Sb3Al2AsN2P2 (space group Cm, no. 8) was studied in PBEsol, where its calculated bandgap energy equals 0.0 eV.
Within BEEF-vdW, ScCo2CSi (space group Fmm2, no. 42) is found to have a calculated bandgap energy of 0.0 eV.
Mg2GeO4 (space group Cmc2_1, no. 36) was studied in r2SCAN, where its calculated bandgap energy equals 4.2 eV. Experimentally, Mg2GeO4 (spinel, Fd-3m) has an optical gap of 5.1 eV (film, spectroscopic ellipsometry).
RbKZn2F6 (space group Fm-3m, no. 225) was studied in DD-RSH-CAM, where its calculated bandgap energy equals 10.4 eV.